CuNi2Rh3 (P3m1, no. 156) | PET-OMat-S (machine-learned potential) | atomic volume: 13 A^3/atom
Ir2Mo3 (P4/mmm, no. 123) | r2SCAN | formation energy from the elements: -0.2 eV per atom
CaLa2Zn6 (P6/mmm) | MACE-MPA-0 (machine-learned potential) | formation energy from the elements: -0.3 eV per atom
Nb2CrMo (P4/mmm) | MACE-MPA-0 (machine-learned potential) | formation energy from the elements: 0.0 eV per atom
Sn3HfS5Te3 (P3m1, no. 156) | HSE06+D3(BJ) | calculated energy band gap: 0.0 eV
ordered TiSi0.75Ge0.25 (P2/m, no. 10), +3% uniaxial strain along [100] | r2SCAN | longest Ge bond length in the first coordination shell: 3.042 Å | average transverse strain: -0.715 %
WCo2 (C2/m), at 12 GPa | PBEsol | density of electronic states g(E) within roughly 0.2 eV on either side of the Fermi level: 1.052 states/eV per atom
Cu5Ti (F-43m, no. 216) | LDA (remark: doubtful: it includes the strain energy of another functional's geometry) | formation energy from the elements: 0.0 eV per atom
AuAsSe (P21/m), at 6 GPa | WC (remark: doubtful) | density of electronic states g(E) within roughly 0.2 eV on either side of the Fermi level: 0.355 states/eV per atom
SrAuAs (P-6m2), +2.4% biaxial strain in the (0001) plane | r2SCAN | lattice parameter a: 4.588 Å | c-axis lattice parameter: 12.70 Å | volumetric mass density: 7.740 g/cm3 | avg. NN distance r_NN: 2.888 Å | shortest Sr–X distance (X in the first shell): 3.359 Å | longest Sr bond length in the first coordination shell: 3.431 Å
carbon diselenide (CSe2) (P42/mnm, no. 136) | DD-RSH-CAM | calculated E_g^dir: 4.131 eV
Ir4ScMg (F-43m, no. 216) | MACE-MPA-0 (machine-learned potential) | polycrystalline P-wave velocity: 4.534 km/s | transverse sound velocity v_t of the polycrystalline aggregate: 2.177 km/s | Debye temperature derived from elastic moduli: 286.5 K